Q: What does revTPSS give for a (100) slab of RbMgBi (space group P4/nmm) (4.9 Å thick film) (remark: doubtful: it includes the strain energy of another functional's geometry)?
A: The surface energy per unit area is 0.33 J/m².

Task: estimate the PBEsol result for the (0001) surface of Mo3InS3 (space group P63/m) (4.4 Å film) (remark: doubtful).
Answer: work function Φ 4.57 eV

Task: estimate the BLYP result for a (001) slab of LaBiO4 (space group C2/c) (6.2 Å thick film).
Answer: electron affinity 4.34 eV

Task: estimate the vdW-DF-C09 result for a neutral oxygen interstitial (O_i) in CrMn2C (space group Cmcm) (24-site supercell, all Δμ = 0 relative to the elemental phases) (remark: doubtful: it includes the strain energy of another functional's geometry).
Answer: energy of formation -0.37 eV

Task: estimate the HSE12s result for a (010) slab of CaLaAgTe3 (space group P21/m) (8.7 Å thick film).
Answer: ionisation energy 5.29 eV

Q: What does HSE06 give for Zr3Ti3Ge2Si (space group P31m)?
A: The D(E) averaged from about 0.4 eV below to about 0.4 eV above EF is 0.469 states/eV per atom.

Task: estimate the PET-OMat-S (machine-learned potential) result for U3RuRh2Sn3 (space group P-6).
Answer: polycrystalline transverse sound velocity 1.722 km s⁻¹ and Debye temperature from elastic constants 209.4 K

Q: What does HSE12 give for the (101) surface of SrGaAlSe4 (space group P4/nbm) (12.0 Å film) (remark: doubtful: it includes the strain energy of another functional's geometry)?
A: The surface energy per unit area is 0.58 J/m².

Q: What does r2SCAN give for copper replacing mercury (CuHg) (next to 1 Cl and 1 P) in Hg2PCl2 (space group C2/m) (1/12 substitution)?
A: The substitution energy E_sub is 0.70 eV.

Q: What does HSE06 give for a (100) slab of AgBiSTe (space group P4/nmm) (9.4 Å thick film)?
A: The computed direct gap Eg,dir is 1.150 eV.

Q: What does r2SCAN give for YPt2Ni3 (space group P6/mmm)?
A: The computed VBM–CBM gap is 0.00 eV.

Task: estimate the r2SCAN result for the (110) surface of ScAuZnIn (space group F-43m) (11.7 Å film).
Answer: work function Φ 4.29 eV

Task: estimate the PBE0-1/3 result for aluminum replacing indium (AlIn) (site 1 of 5) in In5GaP4Sb2 (space group Pm) (1/10 substitution).
Answer: computed largest spacing between adjacent energy levels near the Fermi level 1.486 eV and computed highest occupied to lowest unoccupied eigenvalue gap 1.486 eV

Q: What does HSE06 give for a (110) slab of Ag4Al (space group I4/m) (9.0 Å thick film)?
A: The computed VBM–CBM gap is 0.00 eV.

Q: What does HSE06 give for Co3Cu (space group Pmmn) (remark: doubtful: the cell isn't fully relaxed)?
A: The atomic volume is 12.1 Å³ per atom.

Q: What does HSE06 give for neutral gallium on the zirconium site (GaZr) in Zr2Pt2GaAl (space group P-6m2) (periodic cell with 36 atoms) (remark: doubtful: the cells may differ in a second way, such as a distortion that only some of them made, so their differences needn't come from the stated change)?
A: The D(E) averaged from about 0.4 eV below to about 0.4 eV above EF is 0.501 states/eV per atom.